DFT results

Formula; Functional; Remark; Result
amorphous Ti62Bi17Te21 oxide; r²SCAN+rVV10; a learned potential made the glass; "specific heat capacity in the harmonic approximation at 100 K 0.191 J g⁻¹ K⁻¹; specific heat capacity in the harmonic approximation at 150 K 0.284 J g⁻¹ K⁻¹; specific heat capacity in the harmonic approximation at 200 K 0.356 J g⁻¹ K⁻¹; specific heat capacity in the harmonic approximation at 250 K 0.410 J g⁻¹ K⁻¹; specific heat capacity in the harmonic approximation at 300 K 0.449 J g⁻¹ K⁻¹; specific heat capacity in the harmonic approximation at 400 K 0.500 J g⁻¹ K⁻¹"
amorphous 57.1SiO2-33BaO-9.9B2O3 (mol%); r²SCAN+rVV10; a learned potential made the glass; "specific heat capacity in the harmonic approximation at 500 K 0.631 J g⁻¹ K⁻¹; specific heat capacity in the harmonic approximation at 600 K 0.667 J g⁻¹ K⁻¹"
a-Sb15Te56S20Se9; r²SCAN+rVV10; a learned potential made the glass; "specific heat capacity in the harmonic approximation at 100 K 0.187 J g⁻¹ K⁻¹; specific heat capacity in the harmonic approximation at 150 K 0.211 J g⁻¹ K⁻¹; specific heat capacity in the harmonic approximation at 200 K 0.223 J g⁻¹ K⁻¹; specific heat capacity in the harmonic approximation at 250 K 0.229 J g⁻¹ K⁻¹; specific heat capacity in the harmonic approximation at 300 K 0.232 J g⁻¹ K⁻¹; specific heat capacity in the harmonic approximation at 400 K 0.236 J g⁻¹ K⁻¹"
amorphous 40.7ZrO2-29.4HfO2-13Nb2O5-16.9SrO (mol%); r²SCAN+rVV10; a learned potential made the glass; "specific heat capacity in the harmonic approximation at 500 K 0.456 J g⁻¹ K⁻¹; specific heat capacity in the harmonic approximation at 600 K 0.471 J g⁻¹ K⁻¹"
a-Si47C9N25H19 (density 2.020 g/cm³); r²SCAN+rVV10; a learned potential made the glass; "specific heat capacity in the harmonic approximation at 500 K 1.05 J g⁻¹ K⁻¹; specific heat capacity in the harmonic approximation at 600 K 1.12 J g⁻¹ K⁻¹"
Ta53Zr47 metallic glass; r2SCAN; "a learned potential made the glass; some cells are partly ordered"; "specific heat capacity in the harmonic approximation at 100 K 0.136 J g⁻¹ K⁻¹; specific heat capacity in the harmonic approximation at 150 K 0.158 J g⁻¹ K⁻¹; specific heat capacity in the harmonic approximation at 200 K 0.167 J g⁻¹ K⁻¹; specific heat capacity in the harmonic approximation at 250 K 0.171 J g⁻¹ K⁻¹; specific heat capacity in the harmonic approximation at 300 K 0.174 J g⁻¹ K⁻¹; specific heat capacity in the harmonic approximation at 400 K 0.176 J g⁻¹ K⁻¹"
amorphous Si50K30Zn20 oxide; r²SCAN+rVV10; "a learned potential made the glass; the cells have voids"; "specific heat capacity in the harmonic approximation at 100 K 0.316 J g⁻¹ K⁻¹; specific heat capacity in the harmonic approximation at 150 K 0.437 J g⁻¹ K⁻¹; specific heat capacity in the harmonic approximation at 200 K 0.531 J g⁻¹ K⁻¹; specific heat capacity in the harmonic approximation at 250 K 0.606 J g⁻¹ K⁻¹; specific heat capacity in the harmonic approximation at 300 K 0.666 J g⁻¹ K⁻¹; specific heat capacity in the harmonic approximation at 400 K 0.756 J g⁻¹ K⁻¹"
amorphous 24.2Al2O3-40.3GeO2-25.5ZrO2-10.1La2O3 (mol%); r²SCAN+rVV10; a learned potential made the glass; "specific heat capacity in the harmonic approximation at 500 K 0.608 J g⁻¹ K⁻¹; specific heat capacity in the harmonic approximation at 600 K 0.633 J g⁻¹ K⁻¹"
amorphous 76.5HfO2-23.5La2O3 (mol%); r²SCAN+rVV10; a learned potential made the glass; "specific heat capacity in the harmonic approximation at 100 K 0.134 J g⁻¹ K⁻¹; specific heat capacity in the harmonic approximation at 150 K 0.192 J g⁻¹ K⁻¹; specific heat capacity in the harmonic approximation at 200 K 0.236 J g⁻¹ K⁻¹; specific heat capacity in the harmonic approximation at 250 K 0.267 J g⁻¹ K⁻¹; specific heat capacity in the harmonic approximation at 300 K 0.289 J g⁻¹ K⁻¹; specific heat capacity in the harmonic approximation at 400 K 0.316 J g⁻¹ K⁻¹"
amorphous 75SiO2-18.8P2O5-6.3Al2O3 (mol%); r²SCAN+rVV10; a learned potential made the glass; "specific heat capacity in the harmonic approximation at 100 K 0.270 J g⁻¹ K⁻¹; specific heat capacity in the harmonic approximation at 150 K 0.418 J g⁻¹ K⁻¹; specific heat capacity in the harmonic approximation at 200 K 0.542 J g⁻¹ K⁻¹; specific heat capacity in the harmonic approximation at 250 K 0.647 J g⁻¹ K⁻¹; specific heat capacity in the harmonic approximation at 300 K 0.735 J g⁻¹ K⁻¹; specific heat capacity in the harmonic approximation at 400 K 0.870 J g⁻¹ K⁻¹"
amorphous Ge35As5Se60; r²SCAN+rVV10; a learned potential made the glass; "specific heat capacity in the harmonic approximation at 500 K 0.319 J g⁻¹ K⁻¹; specific heat capacity in the harmonic approximation at 600 K 0.321 J g⁻¹ K⁻¹"
amorphous 77ZrO2·5GeO2·18TeO2; r²SCAN+rVV10; a learned potential made the glass; "specific heat capacity in the harmonic approximation at 100 K 0.179 J g⁻¹ K⁻¹; specific heat capacity in the harmonic approximation at 150 K 0.275 J g⁻¹ K⁻¹; specific heat capacity in the harmonic approximation at 200 K 0.348 J g⁻¹ K⁻¹; specific heat capacity in the harmonic approximation at 250 K 0.402 J g⁻¹ K⁻¹; specific heat capacity in the harmonic approximation at 300 K 0.441 J g⁻¹ K⁻¹; specific heat capacity in the harmonic approximation at 400 K 0.491 J g⁻¹ K⁻¹"
amorphous 77.3SnO2·14.7In2O3·8Ga2O3; r²SCAN+rVV10; a learned potential made the glass; "specific heat capacity in the harmonic approximation at 100 K 0.160 J g⁻¹ K⁻¹; specific heat capacity in the harmonic approximation at 150 K 0.238 J g⁻¹ K⁻¹; specific heat capacity in the harmonic approximation at 200 K 0.300 J g⁻¹ K⁻¹; specific heat capacity in the harmonic approximation at 250 K 0.346 J g⁻¹ K⁻¹; specific heat capacity in the harmonic approximation at 300 K 0.379 J g⁻¹ K⁻¹; specific heat capacity in the harmonic approximation at 400 K 0.422 J g⁻¹ K⁻¹"
amorphous Al60Hf40 oxide; r²SCAN+rVV10; a learned potential made the glass; "specific heat capacity in the harmonic approximation at 100 K 0.139 J g⁻¹ K⁻¹; specific heat capacity in the harmonic approximation at 150 K 0.226 J g⁻¹ K⁻¹; specific heat capacity in the harmonic approximation at 200 K 0.301 J g⁻¹ K⁻¹; specific heat capacity in the harmonic approximation at 250 K 0.360 J g⁻¹ K⁻¹; specific heat capacity in the harmonic approximation at 300 K 0.406 J g⁻¹ K⁻¹; specific heat capacity in the harmonic approximation at 400 K 0.467 J g⁻¹ K⁻¹"
amorphous Zn76Ga24 oxide; r²SCAN+rVV10; a learned potential made the glass; "specific heat capacity in the harmonic approximation at 500 K 0.570 J g⁻¹ K⁻¹; specific heat capacity in the harmonic approximation at 600 K 0.586 J g⁻¹ K⁻¹"
amorphous 95Al2O3-5Ta2O5 (mol%); r²SCAN+rVV10; a learned potential made the glass; "specific heat capacity in the harmonic approximation at 100 K 0.199 J g⁻¹ K⁻¹; specific heat capacity in the harmonic approximation at 150 K 0.351 J g⁻¹ K⁻¹; specific heat capacity in the harmonic approximation at 200 K 0.488 J g⁻¹ K⁻¹; specific heat capacity in the harmonic approximation at 250 K 0.601 J g⁻¹ K⁻¹; specific heat capacity in the harmonic approximation at 300 K 0.690 J g⁻¹ K⁻¹; specific heat capacity in the harmonic approximation at 400 K 0.815 J g⁻¹ K⁻¹"